First-principles data

At the r²SCAN+rVV10 level, HfCp(NMe2)3 on bare Cu(100) (adsorbed as the whole molecule, 0.99 per square nanometre) shows a shortest bond from adsorbate N to surface Cu of 2.13 Å, a largest change in Hf-N bond length on adsorption of 0.125 Å, a largest change in Hf-C bond length on adsorption of 0.071 Å and a largest change in C-N bond length on adsorption of 0.019 Å.